* amorphous InGaZnO4 (cooled at 3 K/ps), O atom (neighbours Ga at 1.88 Å (which has 4 O), Ga at 2.03 Å (5 O), In at 2.12 Å (5 O); 2.09 Å from the defect) at an O vacancy (charge +2; the missing O was bonded to 1 In, 1 Ga and 2 Zn; nearest metals Ga at 1.9 Å, In at 2.1 Å, Zn at 2.5 Å, Zn at 2.5 Å and In at 3.7 Å): LAK ΔSCF on r2SCAN geometries (remark: not checked against measurements; a learned potential made the glass; without the cell's charged background, about 0.2 eV higher per unit of positive charge) core-level O 1s binding-energy shift (relative to its element's mean in the defect-free film) 0.36 eV